First-principles data

one Sn atom on free-standing monolayer 1H-MoS2 with O substituting both S atoms of one column by RPBE on r2SCAN+rVV10 geometries (remark: the same calculation in r2SCAN+rVV10 missed its lab check) → binding energy at the most stable site, relative to the free atom (positive = bound) 0.65 eV, saddle-point energy for permeation relative to the free atom 5.04 eV, energy of the lowest-energy site referenced to the adatom on the pristine sheet -0.01 eV, energy relative to an adatom on the pristine sheet at the transition state for passing through 5.68 eV